DFT results

PBE gives Ta$_3$Hf$_4$ZrSi$_8$ (space group Pmm2, #25) an electronic DOS in a window of about ±0.4 eV centered on the Fermi energy of 0.521 states/eV per atom.
PBEsol predicts that Ta$_2$W$_3$VC$_6$ (space group Cm, #8) (-3% biaxial strain in the (010) plane) has an electronic DOS in a window of about ±0.4 eV centered on the Fermi energy of 0.506 states/eV per atom, a strain energy of 49.48 meV atom⁻¹ and an avg. in-plane stress (+ = tension) of -25.52 GPa.
LDA gives B$_3$V$_3$N$_8$ (space group P$\bar{6}$, #174) an electronic DOS in a window of about ±0.4 eV centered on the Fermi energy of 0.148 states/eV per atom.
PBEsol+SOC predicts that TiZr$_2$Ta$_5$Si$_4$ (space group Cmm2, #35) has an electronic DOS in a window of about ±0.4 eV centered on the Fermi energy of 0.595 states/eV per atom.